{"compound": "Hf5N6Zr", "space_group": "R32, #155", "system": "neutral native N interstitial, 48-atom cell", "method": "r2SCAN meta-GGA", "electronic DOS in a window of about ±0.4 eV centered on the Fermi energy [states/eV per atom]": 0.228}
{"compound": "Ga4Mn7NiV4", "space_group": "P-43m, #215", "method": "BEEF-vdW", "remark": "doubtful", "electronic DOS in a window of about ±0.4 eV centered on the Fermi energy [states/eV per atom]": 0.917, "spin polarisation in the vicinity of the Fermi level [%]": -18.38, "largest single-site spin moment (m_max) [μ_B]": 2.058}
{"compound": "Au2Ni2Y3", "space_group": "P-1, #2", "method": "HSE06 hybrid DFT", "electronic DOS in a window of about ±0.4 eV centered on the Fermi energy [states/eV per atom]": 0.477}
{"compound": "Hf4SiP", "space_group": "P4/mcc", "system": "V substituting for Hf, 1 in 16", "method": "v2-sregTM", "electronic DOS in a window of about ±0.4 eV centered on the Fermi energy [states/eV per atom]": 0.447}
{"compound": "AgAs2LiRa", "space_group": "I-4m2, #119", "system": "Pb substituting for As, 1 in 10", "method": "DFT (PBEsol)", "electronic DOS in a window of about ±0.4 eV centered on the Fermi energy [states/eV per atom]": 0.235}
{"compound": "Li2MnS4Sc", "space_group": "P2/m, #10", "method": "HSE06 hybrid DFT", "electronic DOS in a window of about ±0.4 eV centered on the Fermi energy [states/eV per atom]": 0.115, "spin polarisation in the vicinity of the Fermi level [%]": 99.70, "largest single-site spin moment (m_max) [μ_B]": 4.075}
{"compound": "Sc3Te8Y", "space_group": "C2, #5", "method": "optPBE-vdW", "electronic DOS in a window of about ±0.4 eV centered on the Fermi energy [states/eV per atom]": 0.375}
{"compound": "Au12CuIn3", "space_group": "Amm2, #38", "method": "TM", "electronic DOS in a window of about ±0.4 eV centered on the Fermi energy [states/eV per atom]": 0.308}
{"compound": "FePd6W", "space_group": "P4/mmm, #123", "system": "Cu substituting for Fe, 1 in 4", "method": "TM", "electronic DOS in a window of about ±0.4 eV centered on the Fermi energy [states/eV per atom]": 0.708, "spin polarisation in the vicinity of the Fermi level [%]": -30.00, "M_tot per cell [μ_B]": 13.05, "largest single-site spin moment (m_max) [μ_B]": 3.359}
{"compound": "In3Sr2", "space_group": "Fdd2, #43", "system": "neutral vacancy on the Sr sublattice, 30-atom cell", "method": "r2SCAN+SOC", "electronic DOS in a window of about ±0.4 eV centered on the Fermi energy [states/eV per atom]": 0.563}
{"compound": "NbRh3", "space_group": "Pm-3m, #221", "system": "Pd substituting for Rh, 16.7% Pd", "method": "DFT (PBEsol)", "electronic DOS in a window of about ±0.4 eV centered on the Fermi energy [states/eV per atom]": 0.629}
{"compound": "AuCo3N", "space_group": "Pm-3m, #221", "system": "Ga substituting for Au, 1 in 8", "method": "WC", "electronic DOS in a window of about ±0.4 eV centered on the Fermi energy [states/eV per atom]": 1.079, "spin polarisation in the vicinity of the Fermi level [%]": -58.31, "M_tot per cell [μ_B]": 30.01, "largest single-site spin moment (m_max) [μ_B]": 1.269}
{"compound": "Hf3N8V3Zr2", "space_group": "R3m, #160", "system": "C substituting for N (site 3 of 8), 12.5% C", "method": "r2SCAN meta-GGA", "remark": "doubtful: the cell's symmetry or starting geometry may have kept it from a lower structure", "electronic DOS in a window of about ±0.4 eV centered on the Fermi energy [states/eV per atom]": 0.537}
{"compound": "Al6Ti", "space_group": "C2/m, #12", "system": "neutral vacancy on the Al sublattice (next to 12 Al), 56-atom cell", "method": "r2SCAN meta-GGA", "electronic DOS in a window of about ±0.4 eV centered on the Fermi energy [states/eV per atom]": 0.587}
{"compound": "MgIrP", "space_group": "P21/c", "method": "r2SCAN+rVV10", "electronic DOS in a window of about ±0.4 eV centered on the Fermi energy [states/eV per atom]": 0.198}
{"compound": "Al3Ga5N5P3", "space_group": "P3m1, #156", "system": "Ge substituting for Ga (site 4 of 5), 1 in 15", "method": "DFT-LDA", "electronic DOS in a window of about ±0.4 eV centered on the Fermi energy [states/eV per atom]": 0.111}